First-principles data

Sr-Mg-In compound Sr2Mg3In4 [Cmce, orthorhombic] | DFT (r2SCAN) | interband part of Im ε(ω) at a photon energy of 3 eV 9.0 | interband part of Im ε(ω) at a photon energy of 5 eV 3.2
magnesium palladium telluride Mg2Pd5Te [Pbam, orthorhombic] | DFT (r2SCAN) | interband part of Im ε(ω) at a photon energy of 0.5 eV 68 | interband part of Im ε(ω) at a photon energy of 0.75 eV 37 | interband part of Im ε(ω) at a photon energy of 1 eV 29 | interband part of Im ε(ω) at a photon energy of 1.25 eV 23 | interband part of Im ε(ω) at a photon energy of 1.5 eV 24 | interband part of Im ε(ω) at a photon energy of 2 eV 20
yttrium scandium selenide Y2ScSe4 [Imma, orthorhombic] | r2SCAN+rVV10 | interband part of Im ε(ω) at a photon energy of 3 eV 5.3 | interband part of Im ε(ω) at a photon energy of 5 eV 7.1
La-Ag-Al compound La2Ag3Al [Fmmm, orthorhombic] | DFT (r2SCAN) | interband part of Im ε(ω) at a photon energy of 3 eV 6.8 | interband part of Im ε(ω) at a photon energy of 5 eV 5.6
Y-Sc-Al compound YScAl2 [P4/mmm, tetragonal] | DFT (r2SCAN) | interband part of Im ε(ω) at a photon energy of 3 eV 16 | interband part of Im ε(ω) at a photon energy of 5 eV 5.0
Zn-Ga-Al compound Zn7Ga12Al [R-3, rhombohedral] | DFT (r2SCAN) | interband part of Im ε(ω) at a photon energy of 3 eV 9.1 | interband part of Im ε(ω) at a photon energy of 5 eV 2.1
nickel gallium silicide Ni7GaSi2 [I4/mmm, tetragonal] | DFT (r2SCAN) | interband part of Im ε(ω) at a photon energy of 3 eV 9.9 | interband part of Im ε(ω) at a photon energy of 5 eV 6.8
palladium silver germanide Pd5AgGe [P4/mmm, tetragonal] | DFT (r2SCAN) | interband part of Im ε(ω) at a photon energy of 3 eV 12 | interband part of Im ε(ω) at a photon energy of 5 eV 5.1